In-Ga-Zn oxide (amorphous, 1:2:1 metal atomic ratio), metal with a share of the trapped electrons at interstitial H (charge -1; with two electrons trapped on metals) / r2SCAN (remark: such values missed their lab check; a learned potential made the glass; some sites may ionize in a larger cell; some sites include a lasting rearrangement of the glass; most sites are probably less stable than at charge +1) / zinc-67 quadrupolar coupling magnitude C_Q averaged across 10 sites where the atom is zinc: 23.2 MHz / smallest magnitude of C_Q = e²qQ/h for ⁶⁷Zn among 10 sites where the species is Zn: 13.5 MHz / greatest magnitude of C_Q = e²qQ/h for ⁶⁷Zn among 10 sites where the species is Zn: 35.2 MHz / site-to-site variation in the absolute ⁶⁷Zn quadrupole coupling constant C_Q (1σ, 10 zinc sites): 7.4 MHz
amorphous In-Zn oxide (In:Zn = 1:2), nearest metal to an H on metal at an O vacancy holding two H (charge +2) / r2SCAN (remark: such values missed their lab check; a learned potential made the glass) / zinc-67 quadrupolar coupling magnitude C_Q averaged across 6 sites where the atom is zinc: 19.4 MHz / smallest magnitude of C_Q = e²qQ/h for ⁶⁷Zn among 6 sites where the species is Zn: 10.2 MHz / greatest magnitude of C_Q = e²qQ/h for ⁶⁷Zn among 6 sites where the species is Zn: 30.3 MHz / site-to-site variation in the absolute ⁶⁷Zn quadrupole coupling constant C_Q (1σ, 6 zinc sites): 6.9 MHz
a-InZnO (In:Zn = 5:1), nearest metal to an H on metal at interstitial H (charge -1) / LAK on r2SCAN geometries (remark: such values missed their lab check; a learned potential made the glass; some sites include a lasting rearrangement of the glass; most sites probably have a lower form) / zinc-67 quadrupolar coupling magnitude C_Q averaged across 5 sites where the atom is zinc: 16.2 MHz / smallest magnitude of C_Q = e²qQ/h for ⁶⁷Zn among 5 sites where the species is Zn: 12.4 MHz / greatest magnitude of C_Q = e²qQ/h for ⁶⁷Zn among 5 sites where the species is Zn: 19.6 MHz / site-to-site variation in the absolute ⁶⁷Zn quadrupole coupling constant C_Q (1σ, 5 zinc sites): 3.1 MHz
In-Ga-Zn oxide (amorphous, 2:1:1 metal atomic ratio), metal with a share of the trapped electrons at an O vacancy holding one H (charge -1; with two electrons trapped on metals) / LAK on r2SCAN geometries (remark: such values missed their lab check; a learned potential made the glass; most sites may ionize in a larger cell; some sites aren't minima in HSE06; some sites include a lasting rearrangement of the glass; most sites are probably less stable than at charge +1) / zinc-67 quadrupolar coupling magnitude C_Q averaged across 5 sites where the atom is zinc: 27.3 MHz / smallest magnitude of C_Q = e²qQ/h for ⁶⁷Zn among 5 sites where the species is Zn: 17.4 MHz / greatest magnitude of C_Q = e²qQ/h for ⁶⁷Zn among 5 sites where the species is Zn: 43.4 MHz / site-to-site variation in the absolute ⁶⁷Zn quadrupole coupling constant C_Q (1σ, 5 zinc sites): 9.8 MHz / mean absolute ⁷¹Ga NQCC (C_Q) across 21 sites where that atom is Ga: 22.1 MHz / lowest gallium-71 quadrupolar coupling magnitude C_Q across 21 sites where the atom is gallium: 8.9 MHz
In-Ga-Zn oxide (amorphous, 5:1:3 metal atomic ratio), nearest metal to an H on metal at an O vacancy holding one H (charge -1; with two electrons trapped on metals) / HSE06 on r2SCAN geometries (remark: such values missed their lab check; a learned potential made the glass; most sites may ionize in a larger cell; most sites are probably less stable than at charge +1) / zinc-67 quadrupolar coupling magnitude C_Q averaged across 10 sites where the atom is zinc: 15.2 MHz / smallest magnitude of C_Q = e²qQ/h for ⁶⁷Zn among 10 sites where the species is Zn: 9.3 MHz / greatest magnitude of C_Q = e²qQ/h for ⁶⁷Zn among 10 sites where the species is Zn: 21.2 MHz / site-to-site variation in the absolute ⁶⁷Zn quadrupole coupling constant C_Q (1σ, 10 zinc sites): 4.4 MHz / average of abs(C_Q) for zinc-67 over the 7 sites where it is bound to 3 O and 1 H: 16.2 MHz / average of abs(C_Q) for zinc-67 over the 3 sites where it is bound to 4 O and 1 H: 12.9 MHz
a-GaZnO (Ga:Zn = 5:1), metal with a share of the trapped electrons at interstitial H (charge -1; with two electrons trapped on metals) / r2SCAN (remark: such values missed their lab check; a learned potential made the glass; some sites may ionize in a larger cell; most sites include a lasting rearrangement of the glass) / zinc-67 quadrupolar coupling magnitude C_Q averaged across 9 sites where the atom is zinc: 23.0 MHz / smallest magnitude of C_Q = e²qQ/h for ⁶⁷Zn among 9 sites where the species is Zn: 16.6 MHz / greatest magnitude of C_Q = e²qQ/h for ⁶⁷Zn among 9 sites where the species is Zn: 33.8 MHz / site-to-site variation in the absolute ⁶⁷Zn quadrupole coupling constant C_Q (1σ, 9 zinc sites): 6.0 MHz
amorphous In-Ga-Zn oxide (In:Ga:Zn = 5:1:6), nearest metal to an H on metal at an O vacancy holding two H (charge 0) / LAK on r2SCAN geometries (remark: such values missed their lab check; a learned potential made the glass; some sites include a lasting rearrangement of the glass) / zinc-67 quadrupolar coupling magnitude C_Q averaged across 6 sites where the atom is zinc: 18.6 MHz / smallest magnitude of C_Q = e²qQ/h for ⁶⁷Zn among 6 sites where the species is Zn: 5.5 MHz / greatest magnitude of C_Q = e²qQ/h for ⁶⁷Zn among 6 sites where the species is Zn: 33.9 MHz / site-to-site variation in the absolute ⁶⁷Zn quadrupole coupling constant C_Q (1σ, 6 zinc sites): 9.7 MHz / average of abs(C_Q) for zinc-67 over the 3 sites where it is bound to 3 O and 1 H: 21.0 MHz / average of abs(C_Q) for zinc-67 over the 3 sites where it is bound to 4 O and 1 H: 16.2 MHz